Calculated properties

o-hafnia [Pca21], La_Hf–Va_O complex, charge 0, spin 1/2, on the O site with 3 Hf at a mean 2.10 Å, about C1 symmetry, nucleus: O with 4 Hf at 2.12 to 2.24 Å, 2.17 Å from the atom with the most spin by r²SCAN on HSE06 geometries (remark: the electron may be partly the host's own) -> quadrupole coupling eQVzz/h of ¹⁷O -1.49 MHz, net spin on the atom (in its Voronoi cell) 0.010 electrons